DFT results

With PBEsol, we obtain for Fe<sub>2</sub>Co<sub>4</sub>Si<sub>3</sub>Ge (Pmm2) (uniaxial [001] strain of +2%) a longest distance from Si to its first shell of neighbours of 2.554 Å and a mean transverse strain of -0.497 %. With rSCAN, we obtain for CsNa<sub>2</sub>SbSe<sub>4</sub> (I-42m) a mean electron mass of 0.83 electron masses.